{"compound": "VRuCoPd", "space_group": "Pmmm, orthorhombic", "method": "hybrid DFT (HSE06)", "formation energy [eV/atom]": 0.05}
{"compound": "Ru₃Ga", "space_group": "Fm-3m, cubic", "method": "DFT (r2SCAN)", "formation energy [eV/atom]": 0.05}